Task: estimate the DD-PBE0 on HSE06 geometries result for Au on Si's site in 3C-SiC (F-43m) (3C polytype, charge +2, spin 1/2, about C3v symmetry, nucleus: C with 3 Si at 1.88 Å and 1 Au at 2.10 Å, with the most spin).
Answer: ¹³C isotropic hyperfine parameter a_iso 32.4 MHz, b(¹³C) (where A∥ = a + 2b) 34.2 MHz and atomic spin population (Voronoi partitioning) 0.346 electrons

Q: What does DFT-HSE06 give for a complex of Mg on a lattice site and S on a lattice site in cubic diamond (carbon) (charge +1, spin 1/2, about C3v symmetry, nucleus: C with 4 C at 1.54 to 1.57 Å, 2.55 Å from the atom with the most spin, mean of 3 alike)?
A: The ¹³C isotropic hyperfine parameter a_iso is 11.0 MHz, the b(¹³C) (where A∥ = a + 2b) is 0.68 MHz, the atomic spin population (Voronoi partitioning) is 0.007 electrons, the net s-electron spin within the atom's projector augmented-wave sphere is 0.002 electrons and the integrated p spin density inside the atomic PAW sphere is 0.003 electrons.